{"compound": "a-Al2O3 on a-In3GaZn2O8", "system": "O atom (bonded to 1 Zn at 1.95 Å and 2 In at 2.07 Å; 5.7 Å from the defect's centre; 6.8 Å into the amorphous In3GaZn2O8 from the interface) at an O vacancy (charge 0; 6.8 Å into the amorphous In3GaZn2O8 from the interface) in a stack", "method": "r2SCAN ΔSCF on HSE06 geometries", "remark": "atoms' shifts narrowly missed their lab check; one small model of the interface; includes a wider rearrangement of the stack; atoms move off their sites", "core-level O 1s binding-energy shift (relative to the mean line inside the amorphous In3GaZn2O8 without the defect) [eV]": -1.25}
{"compound": "a-In-Ga-O (cation ratio In:Ga = 2:1)", "system": "In atom (bonded to 5 O; 2.83 Å from the defect) at interstitial H (charge -1; as a hydroxyl; nearest metals In at 2.6 Å, In at 2.6 Å, In at 2.8 Å, In at 2.9 Å and In at 3.3 Å)", "method": "DFT (r2SCAN)", "remark": "such values missed their lab check, which had only other elements; a learned potential made the glass; metals trap two of the electrons, and in HSE06 such forms are almost never as stable as charge +1", "quadrupole coupling C_Q of ¹¹⁵In [MHz]": 152, "field-gradient asymmetry η": 0.51}
{"compound": "bare GaN(10-10)", "system": "C atom (in C5HF6O2; bonded to O and 2 C, and to N of the surface) of reacted hexafluoroacetylacetone (enol) (split into C5HF6O2 (on Ga and N) and H (on N)), coverage 1.01 per nm²", "method": "HSE06 ΔSCF on r2SCAN+rVV10 geometries", "remark": "not checked against measurements; other products may be lower", "core-level C 1s binding-energy shift (relative to C bonded to O and 2 C in gaseous Hhfac, 1.23, 1.43 and 1.54 Å from its heavy neighbours) [eV]": -2.03}
{"compound": "In-Ga-Zn oxide (amorphous, 10:1:1 metal atomic ratio)", "system": "O atom (bonded to 4 In; 3.42 Å from the defect) at interstitial H (charge +1; as a hydroxyl; nearest metals In at 2.6 Å, In at 2.6 Å, Zn at 2.7 Å, In at 2.8 Å and In at 3.3 Å)", "method": "DFT (r2SCAN)", "remark": "such values missed their lab check; a learned potential made the glass; the sign means little, as η is near 1", "quadrupole coupling C_Q of ¹⁷O [MHz]": 2.46, "field-gradient asymmetry η": 0.97}
{"compound": "bare Ge(100), with buckled dimers (p(2×2))", "system": "C atom (bonded to 3 H and Pt; one of 3 alike) of intact adsorbed Pt(MeCp)Me3, coverage 0.78 per nm²", "method": "r2SCAN on r2SCAN+rVV10 geometries", "remark": "partly dissociated, with a bond stretched by over 18%; at best metastable, as a reacted form is lower", "Bader charge of C (ground state) [e]": -0.05, "Bader charge of C (with the core hole, counting its charge) [e]": -1.07, "adsorbate's gain of Bader electrons with the core hole (which overstates the charge transfer)": 0.49, "range of the initial-state C 1s shifts over the like atoms (highest less lowest) [eV]": 0.32}
{"compound": "gaseous IrO2F", "system": "name: fluorodioxoiridium", "method": "binary-encounter-Bethe (BEB) theory on G0W0 levels//ωB97X-D3(BJ)", "remark": "not checked against measurements", "total electron-impact ionization cross section at 12 eV [Å²]": 0.0859, "total electron-impact ionization cross section at 15 eV [Å²]": 0.595, "total electron-impact ionization cross section at 20 eV [Å²]": 2.24, "total electron-impact ionization cross section at 30 eV [Å²]": 5.02, "total electron-impact ionization cross section at 50 eV [Å²]": 7.75, "total electron-impact ionization cross section at 70 eV [Å²]": 8.71}
{"compound": "cubic Sc2O3", "space_group": "Ia-3", "system": "interstitial Zn, in the lowest form on its migration path", "method": "DFT (r2SCAN)", "remark": "not checked against measurements", "relaxation volume (charge +2, Fermi level at the valence band top) [Å³]": 6.9, "relaxation volume (charge +2, Fermi level at the conduction band bottom) [Å³]": 9.6}
{"compound": "In-Ga-Zn oxide (amorphous, 3:1:2 metal atomic ratio)", "system": "O atom (bonded to 2 In and 1 Ga; 3.15 Å from the defect) at two interstitial H from a split H2 (charge 0; as one H on metal and a hydroxyl; the metals nearest to either H are Zn at 1.6 Å, Zn at 1.9 Å, Ga at 2.3 Å, Zn at 2.5 Å and In at 2.7 Å)", "method": "DFT (r2SCAN)", "remark": "not checked against measurements; a learned potential made the glass; includes a lasting rearrangement of the glass; with the core hole its sign may differ", "initial-state O 1s binding-energy shift (relative to its element's mean in the defect-free film) [eV]": 0.08, "initial-state O 1s binding-energy shift (relative to the same atom without the defect) [eV]": 0.11}
{"compound": "elementary step HCOOH* → HCO* + OH* on the Mo(321) surface precovered by acetylacetonate (1.8 per nm²)", "system": "1.67 nm² cell, acac: acetylacetonate", "method": "rev-vdW-DF2", "remark": "this method missed its lab check on clean surfaces' barriers; the layer has a lower arrangement that the search missed; the clean surface's cell may differ in width", "energy of the transition state less that on the clean surface, both relative to the gas [eV]": 0.03}
{"compound": "a-Ga-Zn-O (cation ratio Ga:Zn = 1:1)", "system": "O atom (bonded to 1 Ga and 2 Zn; 3.68 Å from the defect) at interstitial H (charge -1; as a hydroxyl; nearest metals Zn at 2.4 Å, Zn at 2.4 Å, Zn at 2.5 Å, Zn at 2.6 Å and Ga at 2.7 Å)", "method": "DFT (r2SCAN)", "remark": "such values missed their lab check; a learned potential made the glass; metals trap two of the electrons; includes a lasting rearrangement of the glass", "quadrupole coupling C_Q of ¹⁷O [MHz]": 4.04, "field-gradient asymmetry η": 0.61}
{"compound": "Si DB backed by three C atoms near the 4H-SiC(0001)/Al2O3 interface", "system": "0.8 Å into the 4H-SiC from interface 1, the Si face, (0001), of 4H-SiC against Al2O3, total charge 0, reaction: Si• + NH3 → Si-NH2 + H", "method": "LC-ωPBE", "remark": "one path at one site in one model; an end point may not be fully relaxed; more than one step, with one saddle converged; the path dips below its start; not checked against measurements", "forward barrier [eV]": 0.87}
{"compound": "(0001) surface of β-Si3N4 with NH2 and NH coverages of 6.0 and 6.0 nm⁻²", "system": "Zr atom (in a molecule with no bond to the surface; bonded to 4 N) of intact adsorbed Zr(NMe2)4, θ = 0.67 nm⁻²", "method": "HSE06 ΔSCF on r2SCAN+rVV10 geometries", "remark": "not checked against measurements; less sure for a transition metal in a compound", "core-level Zr 3d5/2 binding-energy shift (relative to Zr bonded to 4 N in gaseous Zr(NMe2)4) [eV]": -0.60}
{"compound": "zinc-blende InP", "system": "Sn-on-In substitution adjacent to a C-on-P substitution, charge 0, C3v symmetry, atom: the defect's C, with 1 Sn and 3 In as neighbours", "method": "DFT (r2SCAN)", "single-atom (Einstein) wavenumber (stiffest axis, with all other atoms held) [cm-1]": 522, "single-atom (Einstein) wavenumber (middle axis, with all other atoms held) [cm-1]": 490, "single-atom (Einstein) wavenumber (softest axis, with all other atoms held) [cm-1]": 490}
{"compound": "a-In-Zn-O (cation ratio In:Zn = 1:1)", "system": "O atom (neighbours Zn at 1.90 Å (which has 4 O), Zn at 1.92 Å (3 O), In at 2.22 Å (5 O), Zn at 2.27 Å (5 O); 3.02 Å from the defect) at interstitial H (charge -1; as H on metal; nearest metals Zn at 1.6 Å, Zn at 1.6 Å, In at 2.9 Å, In at 2.9 Å and In at 3.2 Å)", "method": "HSE06 ΔSCF on r2SCAN geometries", "remark": "not checked against measurements; a learned potential made the glass; usually not the lowest form at this charge; includes a lasting rearrangement of the glass; without the cell's charged background, about 0.2 eV higher per unit of positive charge", "core-level O 1s binding-energy shift (relative to its element's mean in the defect-free film) [eV]": -0.16}
{"compound": "the reaction CH3CCH2N(CH3)CH3* → N(CH3)2* + CH3CCH2* on Al-terminated NiAl(100)", "method": "harmonic transition-state theory on optB88-vdW//rev-vdW-DF2", "remark": "the same calculation in rev-vdW-DF2 missed its lab check on barriers", "log10 of the forward rate constant in s⁻¹ (200 °C)": 9.1, "log10 of the forward rate constant in s⁻¹ (300 °C)": 10.2, "log10 of the forward rate constant in s⁻¹ (400 °C)": 11.0, "log10 of the backward rate constant in s⁻¹ (300 °C, per site at unit coverages)": 1.6}
{"compound": "Dy2O3", "space_group": "No. 206", "system": "Au-on-Dy substitution, substitutional on Wyckoff letter d (multiplicity 24), surrounded by 6 oxygen atoms averaging 2.28 Å away", "method": "DD-RSH-CAM", "remark": "this charge state isn't settled", "distance from the Au atom to its nearest neighbour, O (charge -2) [Å]": 2.01, "displacement of the Au atom from the lattice site (charge -2) [Å]": 1.14, "distance from the Au atom to its nearest neighbour, O (charge -4) [Å]": 2.44, "displacement of the Au atom from the lattice site (charge -4) [Å]": 1.23}
{"compound": "reaction 1/3 [CuI]3(g) + 1/4 SiH4(g) → Cu(s) + 1/4 SiI4(g) + 1/2 H2(g)", "method": "RPBE//rev-vdW-DF2", "remark": "this method missed its lab check, putting depositions too far uphill", "electronic reaction energy [eV]": -0.22, "reaction free energy with each gas at 1 bar (200 °C) [eV]": -0.21, "reaction free energy with each gas at 1 bar (300 °C) [eV]": -0.21, "reaction free energy with each gas at 1 bar (400 °C) [eV]": -0.21}
{"compound": "isolated Mg adatom on clean β-Mo2N(001)", "method": "r2SCAN+rVV10", "remark": "this method missed its lab check on metal adatoms; the slab's magnetism may be an artefact", "adsorption energy from the free atom (negative if bound) [eV]": -1.861}
{"compound": "F on O's site in amorphous Ga-Zn oxide (Ga:Zn = 1:5)", "system": "mean over sites", "method": "DD-PBE0", "remark": "a learned potential made the glass; not checked against measurements", "Fermi level, counted upwards from the conduction band minimum, at which the ion takes two electrons and parts into a neutral O vacancy and a distant ion (charge +1) [eV]": -0.21}
{"compound": "clean GaAs(110) surface", "system": "N atom (bonded to 2 C and Ta; one of 4 alike) of intact adsorbed Ta(NMe2)5, θ = 0.74 nm⁻²", "method": "PBEsol ΔSCF on r2SCAN+rVV10 geometries", "remark": "its lab check passed, but had no case like this", "core-level N 1s binding energy (from the vacuum level of the adsorbate-free surface, calibrated to one measured line) [eV]": 403.00}
{"compound": "α-Al2O3 (0001) (hydroxylated, bridging OH: 15.3 nm⁻²)", "system": "C atom (in C2H5Ga; bonded to 2 H, C and Ga) of the adsorbed product of the step O-H* + O-GaEt2* → (O)2GaEt* + C2H6 (earlier: GaEt3 binds at O-H and loses Et as C2H6), θ = 0.73 nm⁻²", "method": "r2SCAN on r2SCAN+rVV10 geometries", "remark": "the product may have lower forms", "Bader charge of C (ground state) [e]": -0.34, "Bader charge of C (with the core hole, counting its charge) [e]": -1.15, "adsorbate's gain of Bader electrons with the core hole (which overstates the charge transfer)": 0.20}
{"compound": "the gas-phase protolysis BI(CH3)2 + HI → BI2CH3 + CH4", "method": "PBE0-D3(BJ)//ωB97X-D3(BJ)", "reaction enthalpy at 298 K [kJ/mol]": -50.8}
{"compound": "a-In-Ga-O (cation ratio In:Ga = 1:5)", "system": "Ga atom (neighbours O at 1.93, 1.94, 1.98 and 1.99 Å; H at 1.58 Å; nearest metal Ga at 2.85 Å; 1.58 Å from the defect) at interstitial H (charge -1; as H on metal; nearest metals Ga at 1.6 Å, Ga at 2.1 Å, In at 2.9 Å, Ga at 3.0 Å and Ga at 3.0 Å)", "method": "DFT (r2SCAN)", "remark": "such values missed their lab check; a learned potential made the glass; usually not the lowest form at this charge", "quadrupole coupling C_Q of ⁷¹Ga [MHz]": 11.8, "field-gradient asymmetry η": 0.85}
{"compound": "In-Ga-Zn oxide (amorphous, 5:1:3 metal atomic ratio)", "system": "O atom (bonded to 2 In and 1 Zn at 1.91 to 2.02 Å), quenched sample no. 5, free of defects", "method": "DFT (r2SCAN)", "remark": "such values missed their lab check; a learned potential made the glass", "quadrupole coupling C_Q of ¹⁷O [MHz]": 5.70, "field-gradient asymmetry η": 0.44}